formula & symmetry & case & functional & remark & result \\
\hline
Ga2Pd2ScY & P-3m1 & (11-20)-oriented surface, 4.4 Å film & vdW-DF3-opt1 & - & work function Φ 4.27 eV \\
YbAl3 & - & (311) film, about 8 Å thick, with Pb for the outermost Al & LDA & - & work function Φ 3.91 eV \\
H4Na2NiO10Se2 & P-1 & - & PBEsol+DMFT & - & maximum long-time d-shell magnetic moment in the paramagnetic phase 1.880 μ_B; instantaneous d-shell moment (maximum over sites) 1.913 μ_B \\
AsPdZr & P31m & point defect Al_As (next to 3 Pd and 6 Zr), 1 in 9 & MS-B86bl & doubtful: the average over energy may be far from the value at the Fermi level itself, and can even change the other way & D(E) averaged from about 0.4 eV below to about 0.4 eV above EF 0.558 states/eV per atom \\
Zr5Ga2Sb & Fmmm & Sn substituting for Sb, 1 in 4 & PBEsol & - & D(E) averaged from about 0.4 eV below to about 0.4 eV above EF 1.129 states/eV per atom \\
CS2Se3Y6 & C2/m & (010)-oriented surface, 11.6 Å film & BEEF-vdW & doubtful: it includes the strain energy of another functional's geometry & E_surf 0.93 J m-2 \\
CrCuTe8Ti3 & R3m & - & SevenNet-l3i5 (machine-learned potential) & - & modulus of rigidity (Hill average) 13.45 GPa; Hill-averaged Young's modulus 35.93 GPa; maximum phonon frequency at Γ (simulation cell) 245.1 cm⁻¹; energy of mixing ΔE_mix (reference states: Ti4CuTe8 and Cr4CuTe8, both in space group F-43m) 1.863 meV per atom; polycrystalline Poisson's ratio ν (Hill average) 0.336; vL (polycrystal) 2.989 km s⁻¹ \\
CGaTi3 & R-3m & - & LDA & - & D(E) averaged from about 0.4 eV below to about 0.4 eV above EF 0.690 states/eV per atom \\
ordered W1.5Mo0.5C & P2/m & point defect H_i^0, 36-atom cell, from the pure elements & r2SCAN & - & defect formation energy 0.52 eV \\
Ti2NbRu6Al3 & P-3m1 & Ta substituting for Nb, 1 in 4 & BEEF-vdW & doubtful: it includes the strain energy of another functional's geometry & substitution energy E_sub -0.27 eV \\
MgLa2Y & C2/m & Sn substituting for Mg, 1 in 8 & PBEsol & - & substitution energy E_sub -1.56 eV \\
Si10TaW4 & I4/mmm & point defect Re_W (site 1 of 2), 25% Re & PBEsol & - & D(E) averaged from about 0.4 eV below to about 0.4 eV above EF 0.233 states/eV per atom \\
Ba2CdAsBi & Cmc21 & (100) surface, 7.1 Å film & HSE06 & - & calculated bandgap 0.59 eV \\
Ba2SeH2 & P-3m1 & (10-11) surface, 17.3 Å film & HISS & - & ionization potential 3.59 eV \\
CoCuGe2Hf2 & P3m1 & (11-20)-oriented surface, 6.1 Å film & r2SCAN & - & avg. NN distance rNN 2.487 Å; extent of the slab's atomic coordinates along the surface normal 4.399 Å; separation of the closest pair of atoms 2.353 Å \\
D019 Ti3Sn & P63/mmc & Cd substituting for Sn, 1 in 6 & HSE06 & doubtful: it includes the strain energy of another functional's geometry & substitution energy E_sub 1.38 eV \\
Pt5ScSi & P4/mmm & - & OFR2 & - & D(E) averaged from about 0.4 eV below to about 0.4 eV above EF 0.359 states/eV per atom \\
AgCu3O12V4 & Im-3 & neutral antisite vanadium on the copper sublattice, 40-atom cell & r2SCAN & - & spin polarization near EF 95.25 %; total spin moment per cell 4 μ_B; highest spin magnetic moment among all atomic sites 1.113 μ_B \\
Mo4Ta5 & I4/mmm & (110)-oriented surface, 6.8 Å film & MACE-MPA-0 (machine-learned potential) & - & E_surf 2.68 J m-2 \\
ZrNbSb & Pnma & (100) surface, 11.0 Å film & PBEsol & - & work function Φ 3.21 eV \\
Ag5Sc4Zr & P4/mmm & - & PET-OMat-S (machine-learned potential) & - & heat of formation -0.22 eV/atom \\
GaHf2Mn3 & P6_3/mmc & - & PBEsol & - & heat of formation -0.38 eV/atom \\
BaClNSr & R3m & (11-20)-oriented surface, 3.9 Å film & PBEsol & - & calculated minimum direct energy gap 1.112 eV \\
cadmium diarsenide & Pna2_1 & (110)-oriented surface, 9.9 Å film & r2SCAN & - & CBM depth below vacuum 3.52 eV \\